amorphous InGaZnO4 of low density (5.24 g/cm³), O atom (bonded to 1 In, 1 Ga and 1 Zn; 2.49 Å from the defect) at an O vacancy (charge 0; the missing O was bonded to 1 In, 1 Ga and 1 Zn; nearest metals Zn at 1.7 Å, In at 1.7 Å, Ga at 2.8 Å, In at 3.1 Å and Ga at 3.3 Å) by DFT (r2SCAN) (remark: not checked against measurements; a learned potential made the glass; with the core hole its sign may differ) → initial-state O 1s binding-energy shift (relative to its element's mean in the defect-free film) -0.30 eV, initial-state O 1s binding-energy shift (relative to the same atom without the defect) 0.16 eV